ωB97X-D3(BJ) predicts that the addition reaction MoO2Cl2 + CH3OH → MoO(CH3O)(OH)Cl2 in the gas phase has a Hirshfeld atomic charge on molybdenum in reactant 1 of 0.89 e, a bond distance d(H–O) (reactant 2, reacting bond) of 0.96 Å and a Mayer bond index for the H-O bond that reacts in the second reactant of 0.98. ωB97X-V predicts that the gas-phase oxidative addition MoCp(CO)(NO) + H2O → MoHCp(OH)(CO)(NO) has a Hirshfeld atomic charge on molybdenum in reactant 1 of 0.43 e.